Simulation summary

## LaIrSiN (space group P4/nmm), Al substituting for Si, 1 in 8
r2SCAN+D3(BJ)-ATM+SOC results
density of states within about 0.4 eV of the Fermi energy: 0.328 states/eV per atom